Simulation summary

r2SCAN on HSE06 geometries predicts that Ni on Hf's site in HfSiO4 (I41/amd) (charge 0, spin 1, about C1 symmetry, nucleus: O with 1 Si at 1.63 Å, 1 Hf at 2.06 Å and 1 Ni at 2.14 Å, 2.14 Å from the atom with the most spin) (remark: the sign means little, as η is near 1) has a ¹⁷O quadrupole coupling constant of 3.23 MHz.